Calculated properties

Calculations on PbV2O7 in R-3c with r²SCAN+U yield a formation energy with respect to competing phases of 32 meV per atom. With DFT-r2SCAN, we obtain for the titanium oxide TiO2 in Cmcm a formation energy with respect to competing phases of 8 meV per atom. With DFT-r2SCAN, we obtain for Ba18 Bi1 Mo6 O54 Y11 in C2/m a formation energy with respect to competing phases of 24 meV per atom. With DFT-r2SCAN, we obtain for the terbium lutetium iron silicide TbLu3Fe4Si8 in Pm a formation energy with respect to competing phases of 16 meV per atom and a DOS at EF of 0.33 per eV per atom. With r²SCANh, we obtain for Mg11BeSnSi11As24 in P1 a formation energy with respect to competing phases of 22 meV per atom. With DFT-r2SCAN, we obtain for Al6 Mg9 Na8 P16 Si1 in P1 a formation energy with respect to competing phases of -1 meV per atom. With DFT-r2SCAN, we obtain for the vanadium nitride V16N17 in P-6m2 a formation energy with respect to competing phases of 60 meV per atom and a DOS at EF of 0.24 per eV per atom. Calculations on C3 F2 O3 Os1 in P31 with DFT-r2SCAN yield a formation energy with respect to competing phases of 22 meV per atom. Calculations on BaGa4O7 in P-31c with DFT-r2SCAN yield a formation energy with respect to competing phases of -5 meV per atom. With DFT-r2SCAN, we obtain for Nb4O9(O2) in P1 a formation energy with respect to competing phases of 116 meV per atom. Calculations on In1 O4 P1 in I41/amd with DFT-r2SCAN yield a formation energy with respect to competing phases of 38 meV per atom. Calculations on ScTi3Ni3Pt9 intermetallic in P4/mmm with DFT-r2SCAN yield a formation energy with respect to competing phases of -17 meV per atom and a DOS at EF of 0.32 per eV per atom. Calculations on Ba2Bi2O5 in Pbam with r²SCAN+U (remark: with spin-orbit coupling) yield a formation energy with respect to competing phases of 41 meV per atom. With DFT-r2SCAN, we obtain for C12 Hf6 O6 Rb2 Ti9 in P-31m a formation energy with respect to competing phases of 37 meV per atom and a DOS at EF of 0.09 per eV per atom. Calculations on Al18 Ge1 Mg1 Mo9 Zn7 in P1 with DFT-r2SCAN yield a formation energy with respect to competing phases of 33 meV per atom and a DOS at EF of 0.16 per eV per atom. Calculations on the zirconium tin carbide Zr3Sn2C2 in R-3m with DFT-r2SCAN yield a formation energy with respect to competing phases of 77 meV per atom. With DFT-r2SCAN, we obtain for PtSi in I4/mcm a formation energy with respect to competing phases of 88 meV per atom and a DOS at EF of 0.15 per eV per atom. Calculations on O11 P2 W2 in Pnma with r²SCAN+rVV10 yield a formation energy with respect to competing phases of 47 meV per atom. Calculations on the calcium vanadium oxide Ca3V2O8 in R-3c with DFT-r2SCAN yield a formation energy with respect to competing phases of 6 meV per atom. With r²SCAN+rVV10, we obtain for the cesium scandium zirconium nitride CsSc3Zr4N8 in P3m1 a formation energy with respect to competing phases of 26 meV per atom and a DOS at EF of 0.08 per eV per atom. With DFT-r2SCAN, we obtain for CuAlGeSiP4 in Pc a formation energy with respect to competing phases of 24 meV per atom and a cohesive energy of 4.02 eV atom⁻¹. Calculations on C8 Hf2 O8 Y1 Zr10 in C2/m with DFT-r2SCAN yield a formation energy with respect to competing phases of 107 meV per atom and a cohesive energy of 7.53 eV atom⁻¹. Calculations on Ni3Pt8Cu in P-3m1 with DFT-r2SCAN yield a formation energy with respect to competing phases of 4 meV per atom and a DOS at EF of 0.49 per eV per atom. With r²SCAN+rVV10, we obtain for La32RuBi15Sb15Te in Pm-3m a formation energy with respect to competing phases of 28 meV per atom and a DOS at EF of 0.05 per eV per atom. Calculations on Li5Hf13N16 in P2/m with DFT-r2SCAN yield a formation energy with respect to competing phases of 39 meV per atom, a cohesive energy of 6.63 eV atom⁻¹ and a DOS at EF of 0.20 per eV per atom. With DFT-r2SCAN, we obtain for Br1 C2 Sc2 Ta1 in P-6m2 a formation energy with respect to competing phases of 22 meV per atom and a DOS at EF of 0.10 per eV per atom. With DFT-r2SCAN, we obtain for Ba2 Ca2 Cl4 F1 H7 Sr2 in Pmm2 a formation energy with respect to competing phases of 38 meV per atom. Calculations on Ba4 O8 Te1 V2 in Cc with DFT-r2SCAN yield a formation energy with respect to competing phases of 47 meV per atom. Calculations on the calcium gallium aluminum silicide CaGaAlSi in P-3m1 with DFT-r2SCAN yield a formation energy with respect to competing phases of 17 meV per atom and a DOS at EF of 0.20 per eV per atom. With DFT-r2SCAN, we obtain for KTlIn2Ta3WO12 in P-1 (remark: with spin-orbit coupling) a formation energy with respect to competing phases of 73 meV per atom. Calculations on KRu11O44(IO3) in P1 with optB86b-vdW (remark: with spin-orbit coupling) yield a formation energy with respect to competing phases of 41 meV per atom. Calculations on Mg3Be4CdH16 in P-4 with DFT-r2SCAN yield a formation energy with respect to competing phases of 54 meV per atom.